With r2SCAN, we obtain for scandium aluminate (ScAlO₃) [No. 33] a shear modulus of 85 GPa and a Young's modulus E of 219 GPa. Experiment gives ScAlO3 (perovskite, Pnma) a shear modulus of 140 GPa (isotropic aggregate).